Computed values

compound & symmetry & system & functional & lattice thermal conductivity (a) [W/(m K)] & lattice thermal conductivity (b) [W/(m K)] & lattice thermal conductivity (c) [W/(m K)] \\
\hline
Sr$_{3}$Mn$_{2}$O$_{6}$ & No. 167 & for T = 600 K & r2SCAN+U & 2.6 & 2.6 & 3.8 \\